1. triclinic ordered AgAl0.5Ga0.5ClBr3 [P1]: PBEsol cell volume per atom 31.0 Å³ per atom